Formula & Space group & Functional & Remark & E_f [eV atom⁻¹] \\
\hline
Ag2 Au6 Bi1 Sb1 & C2, no. 5 & OFR2 & doubtful: it includes the strain energy of another functional's geometry & 0.05 \\